Compound  Space group  Theory  Formation energy [eV per atom]
TiSn₃S₈  No. 166  r2SCAN  -0.7
SnPbCl₄  No. 10  rev-vdW-DF2  -1.2